rev-vdW-DF2 run on Mo(321) with adsorbed CH3C(CH2)CH3 (remark: this method missed its lab check) finished: adsorbate binding energy (negative = attractive) = -1.68 eV, formation energy ΔEf with respect to gaseous CH4 and H2 = 1.61 eV
binary-encounter-Bethe (BEB) theory on Hartree-Fock orbitals with an ωB97M-V threshold run on gaseous FeCpH(CO), name: carbonyl(cyclopentadienyl)hydridoiron (remark: not checked against measurements; Hartree-Fock's electronic state may differ from DFT's) finished: total electron ionization cross section at 8 eV = 0.0138 Å², total electron ionization cross section at 10 eV = 0.365 Å², total electron ionization cross section at 12 eV = 1.19 Å², total electron ionization cross section at 15 eV = 2.52 Å², total electron ionization cross section at 20 eV = 5.36 Å², total electron ionization cross section at 30 eV = 10.2 Å²
HSE06 on r2SCAN+rVV10 geometries run on tetragonal (P42/nmc) ZrO2 with Ce on 9.38% of the cation sites, stress-free, one quasi-random Zr29Ce3O64 cell (remark: the same calculation in r2SCAN+rVV10 missed its lab check) finished: energy referenced to the polar Pca21 structure = 15.6 meV per formula unit
LDA on r2SCAN+rVV10 geometries run on Pca2_1 ZrO2 (100) slab in vacuum (6 cation layers), polar axis c, at +1.5% biaxial strain, bare (remark: not checked against measurements; it may have no barrier to the lower form; only metastable) finished: E_surf (mean of both faces, relative to the equally strained crystal) = 1.72 J/m^2, ΔE vs. unstrained bulk m-phase (P21/c) = 558.3 meV per cation, size of the vacuum-level shift from one face to the other = 0.00 eV